First-principles data

formula	space group	theory	result
AgC2N3	Pnma	r²SCAN+rVV10	m*$_{DOS}$ (electrons) 2.5 m_e; N$_c$ at 300 K 1e+20 cm^-3; energy difference between the first and second conduction bands 0.00 eV; effective hole mass 2.7 m_e; hole density-of-states effective mass 4.5 m_e; valence-band effective DOS at 300 K 2.4e+20 cm^-3
triclinic Bi$_2$CuS$_3$	P$\bar{1}$	r²SCAN+rVV10	m*$_{DOS}$ (electrons) 0.96 m_e; N$_c$ at 300 K 2.4e+19 cm^-3; energy difference between the first and second conduction bands 0.21 eV; effective hole mass 0.77 m_e; hole density-of-states effective mass 0.77 m_e; valence-band effective DOS at 300 K 1.7e+19 cm^-3
GdScGe2O7	C2	DFT-r2SCAN	m*$_{DOS}$ (electrons) 0.31 m_e; N$_c$ at 300 K 4.4e+18 cm^-3; CB1–CB2 separation within the CBM spin channel 0.36 eV; exchange splitting between the conduction band minima of the two spin channels 0.07 eV; effective hole mass 3.0 m_e; hole density-of-states effective mass 3.5 m_e
TaNbFe2Sb2	Pm	DFT-r2SCAN	m*$_{DOS}$ (electrons) 0.44 m_e; N$_c$ at 300 K 7.2e+18 cm^-3; energy difference between the first and second conduction bands 0.07 eV; effective hole mass 1.0 m_e; hole density-of-states effective mass 3.2 m_e; valence-band effective DOS at 300 K 1.4e+20 cm^-3
Zn2SnS4	I-42m	DFT-r2SCAN	m*$_{DOS}$ (electrons) 0.29 m_e; N$_c$ at 300 K 3.9e+18 cm^-3; energy difference between the first and second conduction bands 1.32 eV; effective hole mass 0.98 m_e; hole density-of-states effective mass 1.7 m_e; valence-band effective DOS at 300 K 5.4e+19 cm^-3
triclinic C$_{15}$H$_{17}$FN$_2$O$_2$	P$\bar{1}$	r²SCAN+rVV10	m*$_{DOS}$ (electrons) 5.0 m_e; N$_c$ at 300 K 2.8e+20 cm^-3; energy difference between the first and second conduction bands 0.10 eV; effective hole mass 18 m_e; hole density-of-states effective mass 13 m_e; valence-band effective DOS at 300 K 1.2e+21 cm^-3
Pb2Te6Tl3U	C2/m	r²SCAN+rVV10	m*$_{DOS}$ (electrons) 6.1 m_e; N$_c$ at 300 K 3.8e+20 cm^-3; CB1–CB2 separation within the CBM spin channel 0.04 eV; effective hole mass 1.4 m_e; hole density-of-states effective mass 1.5 m_e; valence-band effective DOS at 300 K 4.5e+19 cm^-3
tetragonal Ga$_2$PoSe$_4$	I4/m	r²SCAN+rVV10	m*$_{DOS}$ (electrons) 0.71 m_e; N$_c$ at 300 K 1.5e+19 cm^-3; energy difference between the first and second conduction bands 0.65 eV; effective hole mass 0.82 m_e; hole density-of-states effective mass 1.3 m_e; valence-band effective DOS at 300 K 3.6e+19 cm^-3